compound & space group & system & theory & remark & result & experimental value \\
\hline
In$_{3}$AlMg$_{2}$Y$_{6}$ & I4mm, tetragonal & - & r2SCAN+SOC & - & density of states N(E) averaged over approximately E$_{F}$ ± 0.4 eV 0.597 states/eV per atom & - \\
Ca$_{2}$SrBaGe$_{2}$ & Pmn2$_{1}$, orthorhombic & with the lattice vectors of BaSrCa$_{2}$Sn$_{2}$ & DFT (PBEsol) & - & wavenumber of the lowest-lying optical phonon at the Brillouin zone centre (negative if imaginary) 44.87 1/cm & - \\
Ga$_{2}$Ag$_{2}$Te$_{3}$S & C2, monoclinic & - & DFT (PBEsol) & - & directionally averaged hole effective mass (harmonic mean) 0.127 m₀; shear modulus (VRH average) 18.46 GPa; isotropic Young's modulus in the Voigt–Reuss–Hill (VRH) scheme 49.56 GPa; highest phonon frequency at q = 0 for the cell used in the calculation 307.2 1/cm; mixing enthalpy with respect to I$\bar{4}$2d AgGaS$_{2}$ and I$\bar{4}$2d AgGaTe$_{2}$ 19.36 meV atom⁻¹; ν$_{H}$ 0.343 & - \\
Cu2TiP2 & P-3m1 & - & DFT (PBEsol) & without LO-TO splitting & highest optical phonon frequency at Γ 353 1/cm & - \\
Au$_{2}$ScSb & I4/mmm, tetragonal & - & mBEEF & - & density of states N(E) averaged over approximately E$_{F}$ ± 0.2 eV 0.383 states/eV per atom; ⟨v$_{F}$⟩ 7.721 10⁵ m/s & - \\
scheelite-type strontium molybdate & I4$_{1}$/a, tetragonal & (001)-plane biaxial strain: +1.5%, cell clamped out of plane & PET-MAD-S 1.6 (machine-learned potential) & - & total energy per atom referenced to zero strain 3.563 meV atom⁻¹; mean in-plane stress σ$_{∥}$ (positive = tensile) 2.511 GPa & - \\
RhIr2 & P-3m1 & - & r2SCAN meta-GGA & - & basal-plane ρλ 3.848 10⁻¹⁶ Ω m²; bulk resistivity × MFP, c direction 4.690 10⁻¹⁶ Ω m² & - \\
CdI2-type palladium ditelluride & - & +1% [11$\bar{2}$0] uniaxial strain & rev-vdW-DF2 & - & computed band-gap energy 0.00 eV & unstrained PdTe2 (C6, P-3m1): band gap = 0 eV (a metal, no gap) \\